Computed values

According to TASK on r2SCAN geometries, bulk AlAs (F-43m) in which 1.56% of the aluminum sites are occupied by zinc (impurity density 3.4×10²⁰ cm⁻³) (periodic neutral impurities, r2SCAN lattice of the undoped host, spin-orbit coupling neglected) (remark: not checked against measurements) has a dopant-induced energy shift of the lowest-lying state split from the valence-band edge of -0.269 eV, a spectral weight (SW) of the lowest of the levels split from the top of the valence band of 13 %, a ΔE on doping of the 2nd-lowest split VBM level of 0.091 eV and a spectral weight carried by the second-lowest component of the split valence band maximum of 85 %.